Computed values

A15 V$_{3}$Si in Pm-3n, no. 223 (biaxially strained by +1% in the (001) plane) was studied in GGA-PBEsol, where its DOS within ~0.2 eV of E$_{F}$ equals 1.466 states/eV per atom.
Within WC, hexagonal AgZn$_{3}$B (silver zinc boride) in P6/mmm, no. 191 (P = 6 GPa) is found to have a DOS within ~0.2 eV of E$_{F}$ of 0.193 states/eV per atom.